DFT results

Formula  Symmetry  Case  Theory  net magnetization [μ_B/atom]
ZnAuFe(100) slab  P4/nmm  11.8 Å thick film  HSE12s  1.03